DFT results

Calculations on tetragonal Rh-Pd-Pt compound Rh4PdPt4 [I4/mmm, no. 139] with r²SCAN yield a log moment slope with log volume of 5.72 and a hydrostatic bulk modulus of 227 GPa.
Calculations on GdCuGa3 [I4mm] with r²SCAN yield a log moment slope with log volume of 0.04 and a hydrostatic bulk modulus of 93.1 GPa.
Calculations on orthorhombic scandium oxide Sc4O [Cmce, no. 64] with r²SCAN yield a log moment slope with log volume of -0.41 and a hydrostatic bulk modulus of 79.8 GPa.
With r²SCAN, we obtain for Zr3Mn8Al [Cm] a log moment slope with log volume of 1.41 and a hydrostatic bulk modulus of 70.9 GPa.
With r2SCAN+rVV10, we obtain for trigonal MoSe4Te2V2 [P3m1, no. 156] a log moment slope with log volume of 0.47 and a hydrostatic bulk modulus of 30.2 GPa.
Calculations on tetragonal niobium manganese nitride Nb3Mn3N [I41md, no. 109] with r²SCAN yield a log moment slope with log volume of 1.54 and a hydrostatic bulk modulus of 156 GPa.
With r²SCAN, we obtain for Zr6MnSe2 [P-62m] a log moment slope with log volume of 2.46 and a hydrostatic bulk modulus of 114 GPa.
With r²SCAN, we obtain for cubic Hf-Zr-Co-Rh compound HfZrCoRh [F-43m, no. 216] a log moment slope with log volume of 1.40 and a hydrostatic bulk modulus of 160 GPa.
With r²SCAN, we obtain for Mn2CuSnGe [Pmma] a log moment slope with log volume of 1.09 and a hydrostatic bulk modulus of 84.7 GPa.
Calculations on tetragonal Ti-Fe-Ir compound Ti2FeIr9 [P4/mmm, no. 123] with r²SCAN yield a log moment slope with log volume of 0.85 and a hydrostatic bulk modulus of 315 GPa.
With r²SCAN, we obtain for tetragonal Ti-Ir-Au compound Ti2IrAu [P4/mmm, no. 123] a log moment slope with log volume of 1.49 and a hydrostatic bulk modulus of 185 GPa.
With r²SCAN, we obtain for TiPd4Zn5 [P4/mmm] a log moment slope with log volume of 1.61 and a hydrostatic bulk modulus of 146 GPa.
Calculations on orthorhombic La-Co-Cu compound La2CoCu3 [Pmm2, no. 25] with r²SCAN yield a log moment slope with log volume of 1.22 and a hydrostatic bulk modulus of 68.7 GPa.
Calculations on Co7Rh [P-6m2] with r²SCAN yield a log moment slope with log volume of 0.70 and a hydrostatic bulk modulus of 221 GPa.
Calculations on Ti5PtSb2 [I4/mcm] with r²SCAN yield a log moment slope with log volume of 3.36 and a hydrostatic bulk modulus of 133 GPa.
Calculations on orthorhombic scandium hafnium phosphide ScHf2P [Cmcm, no. 63] with r²SCAN yield a log moment slope with log volume of 1.58 and a hydrostatic bulk modulus of 117 GPa.
With r²SCAN, we obtain for HfTi2Ge [Cmcm] a log moment slope with log volume of 2.00 and a hydrostatic bulk modulus of 129 GPa.
With r²SCAN, we obtain for tetragonal Sc-Mg-In compound Sc6MgIn [P4/mmm, no. 123] a log moment slope with log volume of 0.47 and a hydrostatic bulk modulus of 58.2 GPa.
With r²SCAN, we obtain for monoclinic lanthanum iron carbide LaFeC2 [Cc, no. 9] a log moment slope with log volume of 1.40 and a hydrostatic bulk modulus of 136 GPa.
Calculations on orthorhombic strontium cobalt silicide SrCo2Si2 [Fddd, no. 70] with r²SCAN yield a log moment slope with log volume of 4.74 and a hydrostatic bulk modulus of 95.7 GPa.
With r²SCAN, we obtain for tetragonal Sc-Mg-Pt compound Sc4Mg3Pt [P4/mmm, no. 123] a log moment slope with log volume of 2.11 and a hydrostatic bulk modulus of 59.7 GPa.
Calculations on Mn3Pt4Al [I4/mmm] with r²SCAN yield a log moment slope with log volume of 0.40 and a hydrostatic bulk modulus of 184 GPa.
With r²SCAN, we obtain for Co2PS3 [P21] a log moment slope with log volume of 1.05 and a hydrostatic bulk modulus of 134 GPa.
With r²SCAN, we obtain for tetragonal Ti-Nb-Bi compound Ti4NbBi4 [I4/m, no. 87] a log moment slope with log volume of 3.49 and a hydrostatic bulk modulus of 60.5 GPa.
With r²SCAN, we obtain for LaMnCoGe2 [I-4m2] a log moment slope with log volume of 0.89 and a hydrostatic bulk modulus of 91.0 GPa.
With r2SCAN+U, we obtain for cubic strontium nickel oxide Sr2NiO4 [Fd-3m, no. 227] a log moment slope with log volume of 0.05 and a hydrostatic bulk modulus of 103 GPa.
With r²SCAN, we obtain for cubic europium iron phosphide EuFe4P12 [Im-3, no. 204] a log moment slope with log volume of 0.66 and a hydrostatic bulk modulus of 157 GPa.
With r²SCAN, we obtain for rhombohedral Nb-Fe-Ir compound Nb2Fe3Ir [R-3m, no. 166] a log moment slope with log volume of 1.26 and a hydrostatic bulk modulus of 194 GPa.
Calculations on La8BiSb5 [I-4] with r2SCAN+rVV10 yield a log moment slope with log volume of 35.9 and a hydrostatic bulk modulus of 53.6 GPa.
Calculations on tetragonal La-Mg-Ga compound La5Mg4Ga4 [I4/m, no. 87] with r²SCAN yield a log moment slope with log volume of 1.90 and a hydrostatic bulk modulus of 47.8 GPa.
With r2SCAN+rVV10, we obtain for rhombohedral manganese chromium sulfide Mn3CrS8 [R-3m, no. 166] a log moment slope with log volume of 0.18 and a hydrostatic bulk modulus of 28.4 GPa.
With r²SCAN, we obtain for rhombohedral Y-Co-Al compound Y3Co2Al7 [R-3m, no. 166] a log moment slope with log volume of 0.97 and a hydrostatic bulk modulus of 94.6 GPa.